First-principles data

Crystal	Space group	Functional	Mean Sc-site bond distance (CN = 7) [Å]
monoclinic Sc4Te3SeS3	C2	r2SCAN	2.826